In2SnGeTe4 (P2/m); HSE; density of states within about 0.4 eV of the Fermi energy: 0.348 states/eV per atom
InAl5N3P3 (P3m1, #156); BLYP; density of states within about 0.4 eV of the Fermi energy: 0.093 states/eV per atom
NiAg4Al5 (Pm), Si substituting for Al (site 1 of 5), 1 in 20; r2SCAN+rVV10; density of states within about 0.4 eV of the Fermi energy: 0.267 states/eV per atom
Sr2Cu6As5 (I4/mmm, #139); HSE; density of states within about 0.4 eV of the Fermi energy: 0.189 states/eV per atom
beta-MgAgSb; GGA-PBEsol; density of states within about 0.4 eV of the Fermi energy: 0.175 states/eV per atom
Cr (Im-3m), Co substituting for Cr, 12.5% Co; vdW-DF-C09 (remark: doubtful); density of states within about 0.4 eV of the Fermi energy: 0.749 states/eV per atom; near-EF spin polarization: 20.03 %; total spin moment per cell: 2.657 μB; maximum spin magnetic moment on a single atom: 1.061 μB
Sr2PdNi3Sn4 (P-4m2); r2SCAN+rVV10; density of states within about 0.4 eV of the Fermi energy: 0.580 states/eV per atom
SnHf2MoS8 (C2/m, #12); r²SCAN; density of states within about 0.4 eV of the Fermi energy: 0.377 states/eV per atom
Zr4InGeN2 (P-6m2, #187); HISS; density of states within about 0.4 eV of the Fermi energy: 0.344 states/eV per atom
Zr5C4N (Immm, #71), V(Zr)× (site 3 of 3), 30-atom cell; optB86b-vdW; density of states within about 0.4 eV of the Fermi energy: 0.232 states/eV per atom
Sr3Ta4O12 (Im-3, #204), V(O)×, 38-atom cell; GGA-PBEsol; density of states within about 0.4 eV of the Fermi energy: 0.201 states/eV per atom
ZrPtIn5 (P4/mmm, #123), In(i)×, 28-atom cell; r²SCAN; density of states within about 0.4 eV of the Fermi energy: 0.452 states/eV per atom
Ti3TaC (C2/m, #12), V(Ti)× (13-fold site), 30-atom cell; HSE; density of states within about 0.4 eV of the Fermi energy: 0.621 states/eV per atom
Ca5Ir3O12 (P-62m, #189), Pb(Ca) (6-fold site), 1 in 10; mBEEF; density of states within about 0.4 eV of the Fermi energy: 0.462 states/eV per atom
Ti3NbRu3Co (Amm2); GGA-PBEsol; density of states within about 0.4 eV of the Fermi energy: 0.657 states/eV per atom; near-EF spin polarization: 15.68 %; maximum spin magnetic moment on a single atom: 1.169 μB
NbRu3Si2 (P4/mmm), neutral Ru vacancy (14-fold site), 24-atom cell; GGA-PBEsol; density of states within about 0.4 eV of the Fermi energy: 0.524 states/eV per atom
La8As4PSe3 (R-3m), neutral As vacancy (site 1 of 2), 32-atom cell; SCAN+rVV10; density of states within about 0.4 eV of the Fermi energy: 0.448 states/eV per atom
NiAs-type AlAs (P6_3/mmc, #194); OFR2 (remark: doubtful); density of states within about 0.4 eV of the Fermi energy: 0.258 states/eV per atom
NiAg2Cu5 (Pmmm), neutral Ni vacancy, 32-atom cell; r2SCAN+rVV10; density of states within about 0.4 eV of the Fermi energy: 0.387 states/eV per atom
SrRuFeGe2 (I-4m2, #119); r²SCAN; density of states within about 0.4 eV of the Fermi energy: 0.518 states/eV per atom; near-EF spin polarization: -26.10 %; maximum spin magnetic moment on a single atom: 2.337 μB
Hf5Si3 (P6_3/mcm, #193), Cu(Si), 1 in 12; HSE; density of states within about 0.4 eV of the Fermi energy: 0.365 states/eV per atom
NbWMo2Si8 (I4/mmm, #139); r2SCAN-L; density of states within about 0.4 eV of the Fermi energy: 0.235 states/eV per atom
Zr8C5N3 (R-3m), B substituting for C (site 2 of 3), 1 in 10; HSE; density of states within about 0.4 eV of the Fermi energy: 0.188 states/eV per atom
CoCuAl4 (P3m1, #156); GGA-PBEsol; density of states within about 0.4 eV of the Fermi energy: 0.477 states/eV per atom; near-EF spin polarization: -16.88 %; maximum spin magnetic moment on a single atom: 0.643 μB